| formula | case | method | remark | ETS − EIS without zero-point energy [eV] |
|---|---|---|---|---|
| migration of the O atom deeper into tetragonal MoSi2 at its Si-terminated (112) surface | 9.7 O/nm² adlayer (8/cell), weakest-bound atom, subsurface ≤ 2.15 Å deep → 2.15–4.3 Å deep, most stable site of each range, rest on the surface | r2SCAN+rVV10 on rescaled rev-vdW-DF2 geometries | not checked against measurements; the layer reconstructs the surface, and other reconstructions may be lower; a whole plane shifted sideways, so it may depend on the slab's size; metastable, as a structure with a displaced host atom lies over 1 eV lower; not the effective barrier, as the route passes a lower minimum that would trap the atom | 3.40 |